Computed values

Task: estimate the rev-vdW-DF2 result for CH2CHC(C)O adsorbed on Ru(10-15) (remark: this method missed its lab check).
Answer: formation energy (against CH4(g), H2O(g) and H2(g)) 2.80 eV

Q: What does HISS give for a Mo substitutional in silicon (overall spin moment 2 μB when the defect charge is 0, 1 μB when it is -1) (remark: one charge would lose its carrier to a band; such values missed their lab check)?
A: The relaxation energy (charge 0, from the geometry of charge -1) is 0.06 eV, the Huang Rhys factor (charge 0, from the geometry of charge -1) is 1.8, the effective phonon energy (charge 0, along the 0/-1 configuration coordinate) is 36 meV, the relaxation energy (charge -1, from the geometry of charge 0) is 0.06 eV, the Huang Rhys factor (charge -1, from the geometry of charge 0) is 1.7 and the effective phonon energy (charge -1, along the 0/-1 configuration coordinate) is 37 meV.

Q: What does ωB97X-D3(BJ) give for gaseous ReO3(OMe)⁻ (doublet, anion of: methoxotrioxorhenium)?
A: The Hirshfeld charge on the Re atom is 0.64 e, the least positive Hirshfeld charge on one lone O on the central Re is -0.45 e, the most positive Hirshfeld charge on one lone O on the central Re is -0.44 e, the Hirshfeld charge on the methoxo ligand is -0.30 e, the Hirshfeld spin population on the Re atom is 0.64 and the lowest Hirshfeld spin population on one lone O on the central Re is 0.01.

Q: What does HSE06 on r2SCAN geometries give for an O atom (neighbours In at 2.10 Å (which has 5 O), In at 2.12 Å (5 O), In at 2.15 Å (6 O); 2.96 Å from the defect) at an O vacancy (charge +1; the missing O was bonded to 3 In; nearest metals In at 1.9 Å, In at 2.0 Å, In at 2.1 Å, In at 3.5 Å and In at 3.8 Å) in amorphous oxide of In and Zn in the atomic ratio 5:1 (remark: not checked against measurements; a learned potential made the glass; it may ionize in a larger cell; this form is never the stable one in HSE06)?
A: The isotropic ¹⁷O hyperfine coupling is -38.9 MHz, the principal ¹⁷O hyperfine value (smallest in size) is -30.6 MHz, the principal ¹⁷O hyperfine value (middle in size) is -30.8 MHz and the principal ¹⁷O hyperfine value (largest in size) is -55.4 MHz.

Task: estimate the DFT-r2SCAN result for antipolar orthorhombic (Pbca) HfO2 with Ce on 25% of the cation sites (stress-free, one quasi-random Hf24Ce8O64 cell) (remark: not checked against measurements).
Answer: energy relative to the polar Pca21 phase -0.2 meV per formula unit

Q: What does r2SCAN+rVV10 give for the reaction Al(CH3)3(g) → Al(CH3)2* + CH3* (dissociative adsorption; Al(CH3)2 goes to the N rest atom and CH3 to the Ga adatom) at an adatom and the nearest rest atom (bare Ga and bare N) on clean GaN(000-1)-2×2 with Ga adatoms (1.05 nm² cell)?
A: The length of the new Al-N bond in the product is 1.83 Å and the length of the new C-Ga bond in the product is 1.95 Å.

Task: estimate the PBE0-D3(BJ)//ωB97X-D3(BJ) result for the gas-phase oxidative addition Ru(C2H5)Cp(CO) + Si2H6 → Ru(C2H5)(SiH3)2Cp(CO) (remark: the same calculation in ωB97M-V missed its lab check on activation energies).
Answer: activation enthalpy at 298 K (from separated reactants, singlet path) 38.1 kJ/mol

Task: estimate the DFT-r2SCAN result for an O atom (bonded to 1 In, 1 Ga and 2 Zn; 3.72 Å from the defect) at interstitial H (charge +1; as a hydroxyl; nearest metals Ga at 2.4 Å, Zn at 2.5 Å, Ga at 3.2 Å, In at 3.3 Å and In at 3.6 Å) in amorphous In-Ga-Zn oxide (In:Ga:Zn = 1:1:2) (remark: not checked against measurements; a learned potential made the glass; without the cell's charged background, about 0.2 eV higher per unit of positive charge; with the core hole its sign may differ).
Answer: initial-state O 1s binding-energy shift (relative to its element's mean in the defect-free film) 0.39 eV and initial-state O 1s binding-energy shift (relative to the same atom without the defect) 0.01 eV

Task: estimate the DFT-HSE06 result for Hf-site Co in m-hafnium oxide (overall spin moment 4 μB when the defect charge is -1, 3 μB when it is -2) (remark: the host also self-traps holes; such energies were too low in their lab check).
Answer: vertical emission energy if radiative (hole capture at charge -2) 1.23 eV and vertical photoionization energy (hole release from charge -1) 3.17 eV

Task: estimate the RPA@PBEsol on r2SCAN+rVV10 geometries result for a bilayer of H-WSTe (Te-W-S from the bottom) on WSe2 midway between AbA BaB and AbA CbC stacking (stacking listed bottom to top, anions in uppercase, layers strained to a common in-plane lattice constant) (remark: not checked against measurements; sensitive to the layer spacing, which this method didn't relax).
Answer: energy relative to AbA BaB stacking 30.63 meV per unit cell

Q: What does DFT-HSE06 give for magnesium- and silicon-codoped wurtzite Al₀.₇₅Sc₀.₂₅N, with 2.08% and 2.08% of cation sites occupied, respectively (zero external stress, random alloy modelled by one Al₃₄Sc₁₂SiMgN₄₈ SQS) (remark: the same calculation in r2SCAN+rVV10 missed its lab check)?
A: The electromechanical coupling kt² is 15.5 %.

Q: What does scalar-relativistic r2SCAN give for an isolated neutral Kr–Rh atom pair (lowest state found, head-on (180° c.m. scattering), c.m. energies) (remark: not checked against measurements)?
A: The distance of closest approach (at 1 eV) is 2.100 Å, the distance of closest approach (at 3 eV) is 1.903 Å, the distance of closest approach (at 10 eV) is 1.658 Å, the distance of closest approach (at 30 eV) is 1.408 Å, the distance of closest approach (at 100 eV) is 1.136 Å and the distance of closest approach (at 300 eV) is 0.902 Å.

Task: estimate the DFT-r2SCAN result for an O atom (bonded to 3 In and 1 Zn; 2.37 Å from the defect) at interstitial H (charge +1; as a hydroxyl; nearest metals In at 2.6 Å, In at 2.6 Å, In at 2.7 Å, In at 3.1 Å and In at 3.3 Å) in non-crystalline In–Ga–Zn oxide with [In]:[Ga]:[Zn] = 3:1:2 (remark: such values missed their lab check; a learned potential made the glass).
Answer: quadrupole coupling C_Q of ¹⁷O -2.52 MHz and field-gradient asymmetry η 0.31

Q: What does r2SCAN+rVV10//rev-vdW-DF2 give for COH(ads) → CO(ads) + H(ads) on Al-terminated RuAl(100) (remark: the same calculation in rev-vdW-DF2 missed its lab check)?
A: The activation barrier from the adsorbed reactant is 0.91 eV.

Q: What does DFT-r2SCAN give for a free-standing 0.99 nm diameter [111] nanowire of Nb (Im-3m) (12 atoms per repeat) (remark: the relaxation wasn't fully converged; magnetic here, unlike the bulk, perhaps spuriously)?
A: The mean change in bond length on relaxing from the ideal cut is -2.7 % and the largest distance between nuclei across the wire is 7.7 Å.

Task: estimate the r2SCAN-D4//ωB97X-D3(BJ) result for the gas-phase dissociative electron attachment e⁻ + Ta(NtBu)(OH)3 → Ta(NtBu)(OH)2 + OH⁻ (remark: not checked against measurements).
Answer: thermochemical threshold energy at 0 K 3.76 eV